compound & symmetry & case & method & remark & conduction-band effective mass [m₀] \\
\hline
Ba$_{2}$TiSnO$_{6}$ & P4/mmm, #123 & - & GGA-PBEsol & - & 0.39 \\
titanium dibromide & - & free-standing 2D crystal, at the lattice parameters of ZrBr$_{2}$ & GGA-PBEsol & doubtful: the gap is so narrow that the bands may be inverted & 1.15 \\
HfTiO4 & Pmmm & +0.75% uniaxial strain along [010] & GGA-PBE & doubtful & 1.02 \\
KLi$_{6}$BiO$_{6}$ & R$\bar{3}$m, #166 & - & PBE+D4 & - & 0.49 \\
CaZnPt$_{2}$F$_{12}$ & P$\bar{1}$, #2 & - & GGA-PBEsol & doubtful & 4.53 \\
wurtzite AlP & P63mc & - & GGA-PBEsol & - & 0.32 \\
SnGeSTe & R3m, #160 & - & optB88-vdW & - & 0.27 \\
thortveitite (Sc2Si2O7) & C2/m & +3% biaxial strain in the (001) plane & GGA-PBEsol & doubtful: the differences between the cells may be largely numerical noise or rounding & 2.12 \\